When Y2MnCo2 (space group Immm, #71) is calculated with LDA (remark: doubtful: it includes the strain energy of another functional's geometry), the ΔEf is -0.12 eV atom⁻¹.
When LiTlBr2 (space group Cmcm, #63) is calculated with GGA-PBEsol, the ΔEf is -1.26 eV atom⁻¹.